We ran DFT (PBE) on Sr4HfZrTi2O12 (Pmm2) (remark: doubtful: it includes the strain energy of another functional's geometry) and found that its formation energy referenced to the Amm2 phases of Sr<sub>2</sub>HfTiO<sub>6</sub> and Sr<sub>2</sub>ZrTiO<sub>6</sub> is 0.088 meV per atom.